{"compound": "LaMn2GeSi", "space_group": "I4mm", "system": "(100) surface, 6.0 Å film", "method": "hybrid DFT (HSE06)", "net moment [μB/atom]": 1.36}